First-principles data

NbFeIrZn (F-43m, cubic) | r²SCAN | mean Fe spin moment together with the spin it induces in its surroundings 2.16 Bohr magnetons
Ra<sub>2</sub>Ni(OH)<sub>6</sub> (P2<sub>1</sub>/c, monoclinic) | r2SCAN+U | mean Ni spin moment together with the spin it induces in its surroundings 2 Bohr magnetons